| Crystal | Case | Functional | Shortest bond from adsorbate O to surface Ru [Å] | Longest O-C bond length within the adsorbate [Å] | C-H bond length within the adsorbate [Å] | O-H bond length within the adsorbate [Å] |
|---|---|---|---|---|---|---|
| HCOOH adsorbed on Ru(0001) precovered with 1.3 PhEt per nm² | 1.59 nm² cell, PhEt: ethylbenzene | rev-vdW-DF2 | 2.21 | 1.31 | 1.10 | 1.04 |